Calculated properties

Q: What does r²SCAN+rVV10 give for C8H20N2O9 (C2/c)?
A: The hole mass (along b) is 1.9 m_e.

Task: estimate the r²SCAN+rVV10 result for Cs5SbO4F2 (Amm2).
Answer: hole mass (along a) 1.2 m_e and hole mass (along b) 42 m_e

Task: estimate the r²SCAN+U result for Ag3CoF6 (Immm).
Answer: hole mass (along c) 1.0 m_e, hole mass (along b) 3.0 m_e and hole mass (along a) 3.5 m_e

Task: estimate the r2SCAN result for LaScMoO6 (P312).
Answer: hole mass (in the ab plane) 3.2 m_e and hole mass (along c) 2.0 m_e

Q: What does r²SCAN+rVV10 give for C18H14N2O4Zn (C2/c)?
A: The hole mass (along [101]) is 5.2 m_e.

Q: What does r²SCAN+rVV10 give for RaSrBiAt (R3m)?
A: The hole mass (in the ab plane) is 1.8 m_e and the hole mass (along c) is 2.7 m_e.

Q: What does r²SCAN+rVV10 give for CuPdBr6 (C2/m)?
A: The hole mass (along [101]) is 2.1 m_e, the hole mass (at 2° from [10−1]) is 5.7 m_e and the hole mass (along b) is 8.4 m_e.

Task: estimate the r2SCAN result for YBiO3 (C2/c).
Answer: hole mass (at 15° from the normal to the bc plane) 3.6 m_e, hole mass (along b) 6.6 m_e and hole mass (at 15° from c) 8.9 m_e

Q: What does r2SCAN give for Hf2RuPdSb2 (I-42d)?
A: The hole mass (in the ab plane) is 0.55 m_e and the hole mass (along c) is 0.53 m_e.

Task: estimate the r²SCAN+rVV10 result for yttrium oxyiodide (YOI) (P4/nmm).
Answer: hole mass (in the ab plane) 0.51 m_e and hole mass (along c) 2.9 m_e

Task: estimate the r²SCAN+rVV10 result for ErTmH2I4 (P-6m2).
Answer: hole mass (in the ab plane) 1.3 m_e and hole mass (along c) 0.72 m_e

Q: What does r2SCAN give for zinc silicate-IV?
A: The hole mass (along a) is 3.5 m_e, the hole mass (along b) is 5.0 m_e and the hole mass (along c) is 11 m_e.